At the PBEsol+D3(BJ) level, a germanium dopant on an arsenic site (GeAs) (3-fold site) in Ga2B3N3As2 in Cm (dopant: Ge, 25%) shows a near-Fermi-level density of states (DOS, window half-width ≈ 0.4 eV) of 0.053 states/eV per atom.
At the r²SCAN level, the neutral oxygen vacancy (VO) (next to 2 Bi) in Ba3FeBi2O9 in P-3m1 (pure-element reservoirs, 30-atom supercell) shows a formation energy of 1.85 eV.
At the HSE level, ordered Hg0.4Zn0.6Se0.6Te0.4 in Cm shows a formation energy from the elements of -0.55 eV per atom.
According to GGA-PBEsol, the (1 1 0) facet of YPtPdIn in F-43m (9.5 Å thick) has a near-Fermi-level density of states (DOS, window half-width ≈ 0.2 eV) of 0.526 states/eV per atom.
According to r²SCAN, a cadmium dopant on a manganese site (CdMn) in TiMoMn4 in F-43m (1-in-16 replacement) has a substitution energy E_sub of 2.01 eV.
According to HLE16, the (1 1 0) facet of VMnAl2 in F-43m (12.4 Å thick) has a highest spin magnetic moment among all atomic sites of 4.179 μ_B.
At the HSE level, a vanadium dopant on a lead site in lead diselenide in I4/mcm (dopant: V, 6.25%) (remark: doubtful) shows a net spin magnetisation per cell of 3 μ_B.
According to r²SCAN, the neutral nickel vacancy (VNi) in Ti2RhNiSb2 in R3m (24-atom simulation cell) has a mean radial shift ⟨Δr⟩ of the defect's first neighbours (negative if inward) of -0.111 Å and a maximum host-atom displacement Δr_max of 0.195 Å.
At the r2SCAN+SOC level, the (110) surface of Mo8Ru in I4/mmm (6.6 Å film) shows a near-Fermi-level density of states (DOS, window half-width ≈ 0.2 eV) of 1.123 states/eV per atom.
According to r2SCAN+SOC, the (0 1 0) facet of Ti2GaGe3 in Amm2 (10.9 Å thick) has an electron work function of 4.63 eV.
According to GGA-PBEsol, the neutral strontium vacancy (VSr) in Sr2Zn4GaSn3 in P-4m2 (30-atom simulation cell) has a mean radial shift ⟨Δr⟩ of the defect's first neighbours (negative if inward) of -0.024 Å and a maximum host-atom displacement Δr_max of 0.082 Å.
At the GGA-PBEsol level, the neutral niobium vacancy (VNb) (site 2 of 4) in Nb8RuAl3C4 in Imm2 (pure-element reservoirs, 32-atom supercell) shows a formation energy of 3.93 eV.